Computed values

Q: What does r2SCAN give for an extra Zn atom in borophosphosilicate glass with three B and two P to 14 Si (charge 0, mean over cells' lowest sites) (remark: this method missed its lab check; the glass is a bond-switching model)?
A: The distance from Zn to its nearest neighbor is 1.85 Å.